First-principles data

Crystal & System & Functional & Remark & Stable charge state at the VBM of Si$_{0.25}$Ge$_{0.75}$ [e] & Lowest-energy charge state with the Fermi level at the Si$_{0.25}$Ge$_{0.75}$ CBM [e] \\
\hline
V_Ge near the interface of SiO$_2$ on strain-relaxed Si$_{0.25}$Ge$_{0.75}$(001) & 6.1 Å from interface 2 on the Si$_{0.25}$Ge$_{0.75}$ side, at a site with 3 Ge and 1 Si nearest neighbours & DFT (r2SCAN) & one site in one model; shallow levels aren't counted; a nearby site is lower; a lower state of another sort isn't counted & 0.00 & -2 \\